WN2 (#227), +4.5% uniaxial strain along [001], other dimensions held / PET-MAD-S 1.6 (machine-learned potential) / ΔE vs. the undeformed cell: 19.31 meV/atom / uniaxial stress σ (positive in tension): 5.282 GPa
SiGe (#187) / PBE0 / calculated energy band gap: 1.67 eV [experiment: Si0.5Ge0.5 (alloy, amorphous): optical gap = 1.45 eV (film, hydrogenated a-Si,Ge:H, about 50 at.% Ge, glow discharge, Tauc plot)]
BaCdMoWO8 (I-4) / BLYP (remark: doubtful) / directionally averaged hole effective mass (harmonic mean): 3.100 m_0
BSb, sheet / DFT-LDA / calculated energy band gap: 0.29 eV
Pb2SSe, two-dimensional crystal / HSE06@PBE (remark: doubtful: the k-points may have missed a band edge, or a crossing of bands) / IP: 4.66 eV
Sn5CdO6 (#25), +0.5% biaxial strain in the (001) plane / PBE+D3(BJ) / distance from cadmium to the furthest atom in its first coordination sphere: 2.357 Å / strain along the (001) plane normal: -0.217 %
CsRbCd2F6 (#225), +2% uniaxial strain along [111] / PW91 / electron effective mass m*: 0.41 m_0
InBGaAl2As5 (#160) / DFT (r2SCAN) / formation energy: -0.27 eV/atom
YSc4In3N8 (Pm), -1% biaxial strain in the (001) plane / DFT (PBEsol) / distance from indium to the furthest atom in its first coordination sphere: 2.381 Å / strain along the (001) plane normal: 0.542 %
PbSi4C5 (R3m) / DFT (PBE) / formation energy: 0.25 eV/atom
K10N3I (P-6m2), +2.4% uniaxial strain along [0001] / revPBE / average volume per atom: 40.3 Å3/atom
PtNi2 (#11), spins ferromagnetic / DFT (PBE) / density of states within about 0.2 eV of the Fermi energy: 1.571 states/eV per atom / spin polarisation of the electronic states near the Fermi level: -70.82 % / largest atomic spin magnetic moment: 0.748 μ_B
SrBaTi2O6 (Fm-3m) / DFT (PBE) / Hill-averaged shear modulus G_H: 107.8 GPa / Hill Young's modulus E_H: 265.9 GPa / isotropic Poisson ratio (VRH): 0.234 / aggregate compressional wave velocity V_P: 7.519 km/s / polycrystalline transverse sound velocity: 4.431 km/s
α-cristobalite GeO2 (#92) / PBE0 / calculated energy band gap: 6.11 eV [experiment: GeO2 (rutile, P42/mnm): band gap = 4.68 eV]
V3Fe3Sn2 (P-6m2), +4.5% uniaxial strain along [0001] / optB88-vdW / density of states within about 0.2 eV of the Fermi energy: 0.875 states/eV per atom / spin polarisation of the electronic states near the Fermi level: 11.19 % / largest atomic spin magnetic moment: 2.116 μ_B
Y2CdSe4 (Fd-3m), at 0.5 GPa / DFT-LDA / average volume per atom: 26.8 Å3/atom
HfZrGeSnO8 (#82) / DFT (PBEsol) / average volume per atom: 10.9 Å3/atom
Sn3SiO8 (#148), +0.8% biaxial strain in the (0001) plane / DFT (PBEsol) / electron effective mass m*: 0.16 m_0
Nb4AsP3 (#5), +2% uniaxial strain along [010] / BLYP (remark: doubtful) / density of states within about 0.2 eV of the Fermi energy: 0.174 states/eV per atom
TiNbNO3 (P21) / MACE-MPA-0 (machine-learned potential) / K_0: 166 GPa
antiperovskite MgCCo3, no spin / DFT-LDA / calculated energy band gap: 0.00 eV
Zr4N4SO (#8) / hybrid DFT (HSE06) / calculated smallest valence-to-conduction band gap at the same k-point: 3.101 eV
beta-Si3N4, at 9 GPa / DFT (PBEsol) / change in cell volume: -3.418 %
Si3GeO8 (#148) / rigid-ion Morse (force field) / elastic stiffness c11: 269.4 GPa / elastic stiffness c12: 402.1 GPa / elastic stiffness c13: 271.4 GPa / elastic stiffness c33: 425.5 GPa / elastic stiffness c44: -25.34 GPa